HSE06 predicts that monoclinic WCdSr2O6 has a calculated least direct gap of 4.74 eV.

HSE06 gives monoclinic Y2Ca3SiS4 (C2/m) a calculated least direct gap of 0.76 eV and a calculated band gap with spin-orbit coupling of 0.68 eV.